First-principles data

According to r2SCAN+rVV10, Cs$_{2}$LiVI$_{6}$ [P-3m1] has a mean atomic volume of 38.3 Å³ per atom.